Relaxed structures from a DFT study of Be on Si's site at the C core of the 90° Shockley partial in SiC (F-43m)

They can include metastable forms and reference structures, such as a clean host or a free molecule. Learned potentials proposed many of the starting structures, and made any amorphous part.

The defect in the dipole's cell (BeC288Si287, charge -1, net moment 1 μB), relaxed in r2SCAN:
576
Lattice="15.0888 -15.1411 0.0158 16.9147 15.1411 -0.0209 0 0 12.3218" pbc="T T T"
Si 17.458 -12.286 0.012
C 12.057 -10.41 0.012
Si 13.837 -9.776 0.01
C 8.442 -7.881 0.018
C 13.822 -7.881 0.007
Si 15.607 -7.253 0.005
C 15.642 -5.363 0.004
Si 22.68 -4.781 0.011
Si 6.599 -4.694 0.012
Si 17.432 -4.734 0.002
C 22.722 -2.951 0.001
C 27.837 -2.903 0.011
C 6.524 -2.803 0.006
C 17.537 -2.846 0
Si 2.872 -2.196 0.012
Si 14.034 -2.196 0.002
C 2.618 -0.308 0.033
C 14.293 -0.312 0.003
Si 0.812 0.321 0.005
Si 6.051 0.361 0.017
C 16.277 2.213 -0.002
C 27.28 2.167 0.007
Si 18.081 2.841 -0.005
Si 29.049 2.835 -0.005
Si 12.823 2.903 -0.001
C 18.153 4.734 0.001
C 23.549 4.682 0.032
C 12.865 4.768 0.004
Si 25.351 5.329 0.007
Si 14.627 5.383 0.002
Si 19.95 5.353 0.007
C 9.337 7.243 -0.006
C 14.633 7.259 0.004
C 19.965 7.253 0.003
Si 11.096 7.87 0.018
Si 16.396 7.89 -0.001
Si 21.754 7.887 0.008
C 11.071 9.727 0.043
C 16.36 9.777 -0.005
C 21.73 9.79 -0.003
Si 12.811 10.369 0.006
Si 18.123 10.41 -0.007
C 18.03 12.299 -0.014
Si 14.46 12.909 -0.017
Be 24.437 -2.607 0.098
Si 10.914 0.503 0.137
Si 23.544 2.751 0.07
C 25.218 -0.296 0.764
Si 8.814 0.507 1.165
C 26.649 -0.43 1.343
C 9.409 -2.731 1.449
C 13.056 -12.931 1.55
C 14.739 -10.404 1.55
C 20.031 -10.368 1.53
Si 16.506 -9.771 1.547
C 11.13 -7.884 1.548
C 16.489 -7.885 1.545
C 21.774 -7.883 1.535
Si 12.929 -7.252 1.548
Si 18.261 -7.251 1.542
Si 23.546 -7.281 1.546
C 12.965 -5.35 1.547
C 18.288 -5.371 1.542
C 7.549 -5.296 1.548
Si 20.068 -4.753 1.539
Si 9.366 -4.66 1.509
Si 14.772 -4.728 1.545
C 20.153 -2.871 1.54
C 14.878 -2.835 1.547
Si 21.963 -2.304 1.515
Si 26.909 -2.31 1.533
Si 16.699 -2.205 1.538
Si 11.338 -2.149 1.526
C 22.194 -0.397 1.488
C 16.937 -0.318 1.526
Si 18.766 0.307 1.496
Si 30.182 0.314 1.515
C 3.261 2.228 1.534
C 13.647 2.222 1.54
C 18.961 2.198 1.529
C 8.449 2.319 1.465
Si 20.798 2.799 1.535
Si 4.983 2.904 1.516
Si 15.425 2.852 1.54
Si 10.2 2.951 1.523
C 15.494 4.739 1.541
C 20.847 4.708 1.545
C 26.246 4.67 1.542
C 10.219 4.798 1.536
Si 6.697 5.405 1.506
Si 11.986 5.39 1.542
Si 17.274 5.369 1.541
C 17.289 7.26 1.54
Si 13.742 7.882 1.544
Si 19.069 7.891 1.541
C 13.709 9.756 1.545
C 19.039 9.787 1.536
Si 15.455 10.399 1.535
Si 20.818 10.431 1.536
C 15.369 12.284 1.523
Si 17.106 12.931 1.524
C 16.894 14.823 1.521
Si 14.816 -12.294 1.552
Si 11.132 -9.802 1.554
Si 7.544 -7.231 1.56
C 23.534 -5.441 1.552
Si 25.268 -4.768 1.604
C 3.824 -2.813 1.556
Si 5.609 -2.144 1.569
C 5.337 -0.257 1.614
C 11.757 -0.298 1.588
Si 3.481 0.343 1.565
Si 13.501 0.331 1.558
Si 26.275 2.728 1.555
Si 22.654 5.327 1.57
C 11.985 7.25 1.552
C 22.666 7.253 1.551
C 25.215 -2.918 1.676
C 24.381 2.122 1.663
Si 23.913 0.219 1.936
C 9.092 -0.276 2.893
Si 8.6 -2.102 3.021
C 29.299 -0.329 3.022
Si 21.346 0.254 3.016
Si 27.44 0.271 2.981
Si 7.579 2.95 3.014
C 7.58 4.802 3.041
C 15.717 -12.926 3.091
Si 17.465 -12.286 3.093
C 12.052 -10.418 3.091
C 17.395 -10.402 3.087
Si 13.835 -9.78 3.089
Si 19.15 -9.759 3.08
C 8.441 -7.882 3.098
C 13.823 -7.885 3.087
C 19.13 -7.889 3.081
Si 15.608 -7.255 3.085
Si 20.895 -7.272 3.077
Si 10.236 -7.229 3.085
C 15.643 -5.365 3.084
C 20.9 -5.418 3.082
C 10.255 -5.301 3.071
Si 22.668 -4.842 3.085
Si 12.08 -4.702 3.087
Si 17.432 -4.735 3.081
Si 6.651 -4.637 3.094
C 22.669 -3.02 3.09
C 27.836 -2.885 3.086
C 12.163 -2.804 3.096
C 17.534 -2.848 3.079
C 6.645 -2.669 3.092
Si 2.865 -2.198 3.09
Si 14.025 -2.189 3.089
Si 19.332 -2.229 3.07
C 2.626 -0.307 3.089
C 14.296 -0.306 3.111
C 19.549 -0.338 3.054
Si 0.825 0.323 3.074
Si 10.865 0.349 3.09
Si 16.107 0.324 3.084
C 11.015 2.239 3.058
C 16.285 2.213 3.077
C 21.66 2.151 3.099
C 27.25 2.171 3.073
C 5.823 2.351 3.068
Si 18.088 2.84 3.073
Si 29.036 2.823 3.065
Si 12.789 2.859 3.074
C 12.845 4.739 3.08
C 18.159 4.735 3.079
C 23.546 4.684 3.133
Si 25.352 5.328 3.09
Si 9.342 5.406 3.071
Si 14.616 5.368 3.08
Si 19.957 5.356 3.084
C 14.626 7.248 3.082
C 9.336 7.256 3.078
C 19.976 7.264 3.081
Si 11.099 7.868 3.091
Si 16.392 7.885 3.08
Si 21.77 7.905 3.087
C 11.077 9.722 3.111
C 16.357 9.772 3.075
C 21.761 9.829 3.077
Si 12.813 10.376 3.084
Si 18.12 10.407 3.074
C 18.025 12.296 3.065
Si 14.455 12.919 3.053
Si 24.354 -2.35 3.233
Si 6.014 0.501 3.216
Si 23.532 2.757 3.194
C 23.828 -0.51 3.765
Si 8.107 0.512 4.25
C 22.295 -0.503 4.418
C 8.438 2.321 4.549
C 13.041 -12.936 4.627
Si 14.81 -12.299 4.63
C 14.735 -10.408 4.63
C 20.029 -10.364 4.63
Si 11.149 -9.78 4.632
Si 16.504 -9.773 4.627
C 11.139 -7.871 4.625
C 16.487 -7.887 4.626
C 21.776 -7.88 4.619
Si 18.259 -7.254 4.621
Si 23.546 -7.278 4.634
Si 7.542 -7.232 4.639
Si 12.935 -7.247 4.625
C 12.97 -5.35 4.622
C 18.284 -5.376 4.623
C 23.541 -5.427 4.641
C 7.548 -5.3 4.634
Si 20.061 -4.767 4.62
Si 9.363 -4.662 4.623
Si 14.774 -4.728 4.623
C 20.131 -2.894 4.62
C 3.806 -2.832 4.624
C 14.884 -2.84 4.623
C 9.401 -2.733 4.619
Si 21.906 -2.334 4.608
Si 26.952 -2.271 4.624
Si 16.7 -2.205 4.619
Si 5.574 -2.145 4.629
C 26.736 -0.374 4.552
C 16.94 -0.318 4.62
Si 3.419 0.335 4.648
Si 13.437 0.342 4.646
Si 18.747 0.312 4.602
Si 30.162 0.31 4.578
C 3.255 2.229 4.623
C 13.635 2.224 4.619
C 18.949 2.204 4.618
Si 15.423 2.849 4.616
Si 20.778 2.814 4.624
Si 26.341 2.808 4.643
Si 4.979 2.91 4.62
Si 10.194 2.905 4.596
C 15.492 4.737 4.62
C 20.84 4.718 4.629
C 26.28 4.714 4.626
C 10.214 4.769 4.606
Si 6.699 5.403 4.592
Si 11.981 5.379 4.621
Si 17.274 5.366 4.619
C 11.982 7.244 4.629
C 17.287 7.257 4.619
C 22.663 7.26 4.633
Si 13.741 7.876 4.622
Si 19.068 7.886 4.621
C 13.709 9.749 4.62
C 19.035 9.78 4.614
Si 15.455 10.4 4.613
Si 20.813 10.421 4.615
C 15.366 12.289 4.601
Si 17.106 12.932 4.603
C 16.896 14.825 4.589
Si 25.296 -4.814 4.673
C 25.269 -2.963 4.731
Si 11.295 -2.152 4.65
C 5.164 -0.283 4.683
C 11.575 -0.268 4.693
C 24.56 2.146 4.749
Si 22.647 5.34 4.653
Si 24.99 0.258 4.968
C 7.826 -0.284 5.96
Si 8.318 -2.137 6.093
C 19.633 -0.339 6.106
C 29.363 -0.338 6.129
Si 21.515 0.254 6.056
Si 27.566 0.261 6.089
C 21.691 2.156 6.143
C 5.874 2.256 6.144
Si 7.588 2.935 6.101
C 7.578 4.789 6.126
Si 9.344 5.39 6.145
C 18.029 12.299 6.147
Si 14.465 12.907 6.143
C 15.71 -12.926 6.173
Si 17.459 -12.285 6.173
C 12.054 -10.413 6.173
C 17.395 -10.397 6.169
Si 13.836 -9.778 6.172
Si 19.148 -9.742 6.162
C 8.442 -7.88 6.18
C 13.822 -7.882 6.168
C 19.135 -7.87 6.162
Si 15.607 -7.253 6.166
Si 20.906 -7.253 6.16
Si 10.24 -7.239 6.166
C 15.642 -5.363 6.165
C 20.924 -5.382 6.164
C 10.27 -5.326 6.151
Si 22.7 -4.785 6.18
Si 6.599 -4.695 6.173
Si 12.089 -4.714 6.162
Si 17.432 -4.734 6.163
C 22.749 -2.901 6.182
C 27.841 -2.913 6.165
C 6.524 -2.803 6.167
C 12.193 -2.822 6.16
C 17.535 -2.845 6.161
Si 2.872 -2.196 6.173
Si 14.033 -2.196 6.162
Si 19.338 -2.223 6.152
C 2.618 -0.308 6.195
C 14.293 -0.312 6.163
Si 0.813 0.321 6.168
Si 16.095 0.324 6.151
Si 6.051 0.362 6.178
C 16.278 2.213 6.158
C 27.269 2.159 6.173
C 11.071 2.347 6.152
Si 18.081 2.842 6.156
Si 23.546 2.753 6.235
Si 29.044 2.829 6.159
Si 12.823 2.902 6.158
C 18.153 4.734 6.162
C 23.549 4.683 6.194
C 12.865 4.768 6.162
Si 25.351 5.331 6.169
Si 14.627 5.382 6.161
Si 19.95 5.353 6.168
C 9.338 7.242 6.154
C 14.633 7.259 6.163
C 19.965 7.252 6.164
Si 11.101 7.858 6.174
Si 16.396 7.89 6.159
Si 21.754 7.887 6.17
C 11.077 9.718 6.199
C 16.36 9.776 6.155
C 21.729 9.789 6.159
Si 12.821 10.36 6.162
Si 18.123 10.409 6.154
Si 24.521 -2.325 6.325
Si 10.914 0.503 6.298
C 25.059 -0.497 6.776
Si 8.814 0.506 7.326
C 26.591 -0.494 7.486
C 9.409 -2.731 7.609
C 8.449 2.318 7.626
C 13.053 -12.935 7.711
Si 14.814 -12.296 7.713
C 14.738 -10.406 7.711
C 20.03 -10.368 7.691
Si 11.13 -9.804 7.715
Si 16.506 -9.771 7.709
C 11.129 -7.885 7.709
C 16.489 -7.885 7.706
C 21.774 -7.884 7.696
Si 12.928 -7.253 7.709
Si 18.261 -7.25 7.704
Si 23.545 -7.292 7.709
Si 7.543 -7.231 7.722
C 12.964 -5.351 7.708
C 18.289 -5.37 7.703
C 23.539 -5.448 7.715
C 7.548 -5.297 7.709
Si 20.067 -4.754 7.705
Si 9.366 -4.66 7.67
Si 14.77 -4.728 7.706
C 20.146 -2.87 7.698
C 3.824 -2.813 7.717
C 14.875 -2.835 7.707
Si 21.927 -2.278 7.718
Si 26.957 -2.334 7.72
Si 16.695 -2.204 7.699
Si 5.609 -2.144 7.73
Si 11.338 -2.149 7.687
C 22.176 -0.385 7.658
C 11.757 -0.298 7.749
C 16.935 -0.317 7.687
Si 3.482 0.343 7.726
Si 13.501 0.331 7.719
Si 18.763 0.309 7.662
Si 30.172 0.31 7.676
C 3.262 2.228 7.695
C 13.647 2.223 7.7
C 18.961 2.199 7.691
Si 26.268 2.724 7.72
Si 20.798 2.8 7.699
Si 4.983 2.904 7.677
Si 10.2 2.948 7.684
Si 15.425 2.852 7.701
C 15.493 4.74 7.702
C 20.846 4.708 7.707
C 26.244 4.667 7.704
C 10.219 4.795 7.696
Si 22.654 5.325 7.733
Si 6.697 5.403 7.667
Si 11.987 5.384 7.702
Si 17.273 5.369 7.702
C 11.986 7.243 7.711
C 17.288 7.26 7.701
C 22.666 7.252 7.713
Si 13.742 7.878 7.705
Si 19.068 7.891 7.702
C 13.71 9.752 7.706
C 19.039 9.787 7.697
Si 15.456 10.397 7.696
Si 20.818 10.43 7.697
C 15.368 12.282 7.685
Si 17.105 12.93 7.685
C 16.888 14.822 7.681
Si 25.288 -4.835 7.781
C 5.338 -0.257 7.774
C 24.386 2.107 7.825
C 25.255 -2.995 7.865
Si 23.926 0.224 8.051
C 9.092 -0.276 9.053
Si 27.397 0.257 9.136
C 17.394 -10.403 9.248
Si 13.833 -9.783 9.25
Si 19.149 -9.76 9.241
C 13.821 -7.887 9.247
C 19.129 -7.89 9.242
Si 15.606 -7.256 9.246
Si 20.895 -7.274 9.24
Si 10.235 -7.231 9.246
C 15.642 -5.366 9.244
C 20.899 -5.42 9.243
C 10.255 -5.301 9.232
Si 12.079 -4.703 9.248
Si 17.429 -4.735 9.242
C 22.669 -3.023 9.244
C 17.529 -2.848 9.238
Si 19.325 -2.228 9.238
Si 8.6 -2.103 9.182
C 2.626 -0.307 9.248
C 19.546 -0.337 9.218
C 29.28 -0.335 9.176
Si 0.825 0.322 9.232
Si 16.106 0.324 9.247
Si 21.346 0.257 9.189
C 11.014 2.238 9.22
C 16.285 2.213 9.239
C 27.244 2.16 9.232
C 5.823 2.35 9.229
Si 18.088 2.84 9.236
Si 29.031 2.816 9.225
Si 7.578 2.947 9.175
Si 12.789 2.858 9.236
C 12.844 4.738 9.243
C 18.158 4.735 9.24
C 7.579 4.799 9.201
Si 9.341 5.401 9.232
Si 14.616 5.367 9.242
Si 19.956 5.356 9.246
C 9.336 7.248 9.239
C 14.625 7.248 9.245
C 19.975 7.264 9.242
Si 16.392 7.885 9.241
Si 21.77 7.904 9.248
C 16.356 9.772 9.237
C 21.761 9.829 9.238
Si 18.12 10.406 9.235
C 18.024 12.296 9.226
Si 14.455 12.915 9.22
C 15.717 -12.926 9.251
Si 17.465 -12.286 9.254
C 12.049 -10.422 9.252
C 8.441 -7.884 9.259
Si 22.669 -4.846 9.253
Si 6.65 -4.637 9.255
C 27.843 -2.9 9.266
C 12.163 -2.804 9.257
C 6.645 -2.669 9.253
Si 2.865 -2.199 9.25
Si 14.024 -2.189 9.251
C 14.296 -0.306 9.272
Si 10.865 0.349 9.252
C 21.659 2.152 9.262
C 23.546 4.678 9.295
Si 25.351 5.325 9.251
Si 11.103 7.85 9.258
C 11.087 9.692 9.281
Si 12.816 10.364 9.253
Si 24.357 -2.368 9.45
Si 6.014 0.5 9.377
Si 23.536 2.745 9.358
C 23.846 -0.519 9.917
Si 8.107 0.511 10.411
C 22.306 -0.514 10.573
C 26.746 -0.387 10.727
Si 30.161 0.309 10.731
C 8.438 2.32 10.71
C 16.896 14.825 10.744
C 13.042 -12.937 10.785
Si 14.809 -12.3 10.79
C 14.734 -10.409 10.79
C 20.028 -10.367 10.79
Si 11.147 -9.783 10.792
Si 16.503 -9.775 10.788
C 11.138 -7.873 10.785
C 16.485 -7.889 10.786
C 21.774 -7.886 10.779
Si 18.257 -7.256 10.783
Si 23.544 -7.281 10.794
Si 7.542 -7.233 10.8
Si 12.934 -7.248 10.786
C 12.969 -5.351 10.783
C 18.28 -5.379 10.782
C 23.538 -5.439 10.799
C 7.548 -5.3 10.795
Si 20.057 -4.769 10.783
Si 25.291 -4.804 10.835
Si 9.363 -4.662 10.784
Si 14.774 -4.729 10.784
C 20.126 -2.896 10.772
C 3.806 -2.832 10.785
C 14.884 -2.84 10.784
C 9.401 -2.734 10.78
Si 21.919 -2.355 10.792
Si 26.916 -2.289 10.808
Si 11.295 -2.152 10.812
Si 16.7 -2.205 10.781
Si 5.574 -2.145 10.79
C 5.164 -0.283 10.843
C 16.94 -0.319 10.782
Si 3.419 0.334 10.808
Si 13.437 0.342 10.808
Si 18.748 0.31 10.767
C 3.254 2.227 10.784
C 13.635 2.224 10.781
C 18.949 2.203 10.779
Si 15.423 2.849 10.778
Si 20.778 2.814 10.786
Si 26.337 2.798 10.806
Si 4.978 2.909 10.781
Si 10.194 2.904 10.758
C 15.491 4.737 10.781
C 20.839 4.718 10.791
C 26.278 4.709 10.786
C 10.214 4.768 10.768
Si 22.647 5.338 10.813
Si 6.698 5.4 10.753
Si 11.981 5.377 10.786
Si 17.273 5.366 10.78
C 11.982 7.24 10.798
C 17.287 7.257 10.781
C 22.663 7.259 10.793
Si 13.74 7.875 10.787
Si 19.067 7.886 10.782
C 13.709 9.748 10.789
C 19.035 9.78 10.775
Si 15.454 10.399 10.777
Si 20.812 10.421 10.776
C 15.367 12.288 10.764
Si 17.106 12.931 10.763
C 25.264 -2.986 10.886
C 11.575 -0.268 10.855
C 24.559 2.125 10.92
Si 25.009 0.21 11.162
C 7.826 -0.284 12.122
Si 21.53 0.245 12.21
Si 27.602 0.274 12.239
C 15.709 -12.927 12.333
C 17.393 -10.4 12.329
Si 19.145 -9.745 12.323
C 19.13 -7.878 12.323
Si 20.9 -7.26 12.32
Si 10.24 -7.24 12.326
C 20.91 -5.403 12.323
C 10.27 -5.327 12.312
Si 12.089 -4.714 12.323
C 12.194 -2.822 12.322
Si 19.346 -2.228 12.313
Si 8.318 -2.137 12.254
C 19.64 -0.341 12.266
C 29.384 -0.335 12.287
Si 16.095 0.323 12.313
C 21.691 2.153 12.303
C 5.874 2.255 12.305
C 11.071 2.348 12.314
Si 7.588 2.936 12.262
C 7.578 4.789 12.287
Si 9.343 5.393 12.307
